Calculated properties

rVV10 gives ZrSHBr [R3m] a V/N of 18.4 Å³ per atom. r²SCAN predicts that CaAu2GaAl [I-4m2, no. 119] has a V/N of 20.3 Å³ per atom.